First-principles data

* Ba8MgMn3O12 in Pm: r²SCAN+U formation energy -2.63 eV/atom